Calculated properties

Ga4Co5Mn (C2/m, #12), elements: metals | DFT (r2SCAN) | formation energy of the most stable exchange antisite pair 0.20 eV
CuAg2SbS4 (I-42m, #121) | hybrid DFT (HSE06) | formation energy of the most stable exchange antisite pair 0.02 eV
Ho5PbTe5 (C2/m, #12), elements: metals | r2SCANh | formation energy of the most stable exchange antisite pair 0.90 eV
Fe4Al3 (I4/mmm) | DFT (r2SCAN) | formation energy of the most stable exchange antisite pair 0.26 eV
Sc3AsTe3 (I4132, #214), elements: metals | DFT (r2SCAN) | formation energy of the most stable exchange antisite pair 1.01 eV
Sn4AuRb3 (Pmmn, #59) | DFT (r2SCAN) | formation energy of the most stable exchange antisite pair 1.48 eV
NiCoZr2 (Amm2, #38) | DFT (r2SCAN) | formation energy of the most stable exchange antisite pair 0.11 eV
L12 Ir3Ti (Pm-3m, #221) | DFT (r2SCAN) | formation energy of the most stable exchange antisite pair 2.39 eV
Ga5IrU (P4/mmm, #123) | DFT (r2SCAN) | formation energy of the most stable exchange antisite pair 2.32 eV
Al19Fe5Y3 (Cmcm, #63), elements: metals | DFT (r2SCAN) | formation energy of the most stable exchange antisite pair 0.62 eV
Fe2Ni3 (C2/m) | DFT (r2SCAN) | formation energy of the most stable exchange antisite pair 0.02 eV
Be3Fe2B (R-3m, #166) | DFT (r2SCAN) | formation energy of the most stable exchange antisite pair 0.00 eV
Cs2GeO2 (P-1, #2) | r2SCAN+rVV10 (remark: another defect is cheaper) | formation energy of the most stable exchange antisite pair 1.63 eV
Ta2AgTe4 (Pm, #6) | r2SCAN+rVV10 | formation energy of the most stable exchange antisite pair 2.37 eV
CuHf3N (Cmcm, #63) | DFT (r2SCAN) | formation energy of the most stable exchange antisite pair 3.84 eV
CdAuZr (P63/mmc, #194) | DFT (r2SCAN) | formation energy of the most stable exchange antisite pair 1.05 eV
Rh7Lu (Fm-3m, #225) | DFT (r2SCAN) | formation energy of the most stable exchange antisite pair 1.25 eV
Al7Co2Fe2 (R-3m, #166), elements: metals | DFT (r2SCAN) | formation energy of the most stable exchange antisite pair -0.15 eV
Fe5Ni4 (I4/mmm) | DFT (r2SCAN) | formation energy of the most stable exchange antisite pair 0.07 eV
Fe2Co5Ni5 (P4/mmm), elements: metals | DFT (r2SCAN) | formation energy of the most stable exchange antisite pair 0.06 eV
Bi4Te5Se (Cm, #8) | r2SCAN+rVV10 | formation energy of the most stable exchange antisite pair 1.23 eV
Mo3Y2Si4 (P21/c, #14) | DFT (r2SCAN) | formation energy of the most stable exchange antisite pair 2.90 eV
SrCd2As2 (P-3m1) | DFT (r2SCAN) | formation energy of the most stable exchange antisite pair 2.49 eV
Ni5Fe4 (P4/mmm, #123), elements: metals | DFT (r2SCAN) | formation energy of the most stable exchange antisite pair 0.16 eV
ilmenite-type ZnGeO3 (R-3) | DFT (r2SCAN) | formation energy of the most stable exchange antisite pair 1.68 eV
BeGeP2 (I-42d, #122) | hybrid DFT (HSE06) | formation energy of the most stable exchange antisite pair 1.04 eV
InScO (R-3m, #166) | DFT (r2SCAN) | formation energy of the most stable exchange antisite pair 2.90 eV
Al2Ni5Fe (Pbam, #55) | DFT (r2SCAN) | formation energy of the most stable exchange antisite pair 0.15 eV
Pd13Fe3 (P4/mmm, #123), elements: metals | DFT (r2SCAN) | formation energy of the most stable exchange antisite pair 0.00 eV
ZrGaSe (P4/nmm, #129) | r2SCAN+rVV10 | formation energy of the most stable exchange antisite pair 3.28 eV
FeB-type HfSi (Pnma) | DFT (r2SCAN) | formation energy of the most stable exchange antisite pair 5.69 eV
Pd5ScSb (P4/mmm, #123) | DFT (r2SCAN) | formation energy of the most stable exchange antisite pair 2.00 eV